1. ZrMnCoIr (space group F-43m): r2SCAN enthalpy of formation -0.54 eV/atom